Calculated properties

TiNb2Mo9 in Immm by HSEsol → calculated E_g 0.0 eV
In3Ga4P6As in R3m, #160, (0001)-plane biaxial strain: +3% by DFT-PBEsol → calculated E_g 0.4 eV